Compound & Space group & System & Functional & Remark & Result \\
\hline
KLiS & - & (100) film, about 13 Å thick, with Cs for the outermost K & HSE06 & - & theoretical E_g 3.05 eV \\
MgZr₅In₆ & P-1 & Hf dopant on a Zr site (next to 8 In, 1 Mg and 3 Zr), 1 in 10 & r²SCAN+SOC & doubtful: it includes the strain energy of another functional's geometry & substitution energy 0.40 eV \\
LaPdBi2 & - & (101) film, about 8 Å thick (on the ordered crystal's own axes), with As for the outermost Bi & r2SCAN & - & work function Φ 4.08 eV \\
K₂IrBr₆ & C2/m & (001) facet, 11.9 Å film & LDA & - & net spin moment 0.08 μ_B/atom \\
Ba₂RhPdGa & P4/nmm & Rb dopant on a Ba site (10-fold site), 12.5% Rb & PBEsol & - & DOS within ~0.4 eV of E_F 0.466 states/eV per atom \\
Sc₄RuAg₃ & P4/mmm & (110) facet, 11.5 Å film & HSE06 & - & theoretical E_g 0.00 eV \\
Y₂Ni₄CuP₃ & P-4m2 & neutral Cu vacancy, 40-atom cell, from the pure elements & MACE-MPA-0 (machine-learned potential) & - & defect formation energy -0.43 eV \\
SrScPt2Zn & I-4m2 & (100) surface, 4.2 Å film & r2SCAN & doubtful & DOS within ~0.2 eV of E_F 0.755 states/eV per atom \\
MnPd₃Ga₂ & P4/mmm & (110) facet, 6.6 Å film & HSE06 & - & theoretical E_g 0.00 eV \\
Li & - & film, in (0001) orientation,, about 15 Å thick, with Mn for the outermost Li & AM05 & - & DOS within ~0.2 eV of E_F 0.716 states/eV per atom; spin polarisation of the electronic states near the Fermi level -38.79 %; max. atomic spin moment m_s 4.260 Bohr magnetons \\
Pd2AuSn & P4/mmm & neutral O interstitial, 32-atom cell, from the pure elements & BEEF-vdW & doubtful: it relaxed to a cell whose proportions differ from the given one's by over 8% & defect formation energy -0.22 eV \\
Pd₅Ag & - & film, in (010) orientation,, about 12 Å thick, with Ni for the outermost Pd & HSE06 & - & work function Φ 4.07 eV \\
CsLuTe2 & R-3m & (11-20) surface, 6.6 Å film & PBEsol & - & E_surf 0.47 J/m2 \\
Co₂PdNi₃ & C2/m & - & HSE06 & - & net spin moment 1.12 μ_B/atom \\
Nb5Se2 & I4/mmm & Ta substituting for Nb (8-fold site), 1 in 25 & LDA+SOC & - & DOS within ~0.4 eV of E_F 0.743 states/eV per atom \\
CdZn₄SeTe₄ & Cm & Hg dopant on a Cd site, 1 in 5 & B3LYP & - & theoretical largest energy gap near the Fermi level 2.160 eV; theoretical HOMO-LUMO gap 2.160 eV \\
Ba₂Ag & I4/mmm & (110) facet, 11.5 Å film & HSEsol+SOC & - & theoretical E_g 0.00 eV \\
Y₆Ge₂Se₃S & P-1 & neutral Se vacancy (site 2 of 2), 36-atom cell & vdW-DF-C09 & - & DOS within ~0.4 eV of E_F 0.326 states/eV per atom \\
MgPt₄Ni₃Pd & Fmm2 & - & HSE06 & doubtful & energy of mixing ΔE_mix (reference states: MgPt₄Pd₄ and MgPt₄Ni₄, both in space group I4/mmm) -38.92 meV/atom \\
MgZnSSe & P6₃mc & neutral Mg vacancy, 32-atom cell & MS1 & doubtful: the moment doesn't fit the electron count, so bands are partly filled on this k-mesh & theoretical largest energy gap near the Fermi level 2.314 eV; theoretical HOMO-LUMO gap 0.000 eV \\
HfRhPdSn & F-43m & neutral Hf vacancy, 32-atom cell, from the pure elements & rMS-RPBEl & doubtful: it includes the strain energy of another functional's geometry & defect formation energy 2.17 eV \\
Pt₅Se₉Te & P3m1 & neutral antisite Se on the Pt sublattice (site 3 of 5), 60-atom cell & r2SCAN & - & DOS within ~0.4 eV of E_F 0.234 states/eV per atom \\
GaAlPAs & P3m1 & (11-20) surface, 5.9 Å film & PBEsol & - & conduction band minimum below the vacuum level 4.67 eV \\
La₂Cu₃ZnAl₄ & P-4m2 & - & r²SCAN+rVV10+SOC & - & DOS within ~0.4 eV of E_F 0.532 states/eV per atom \\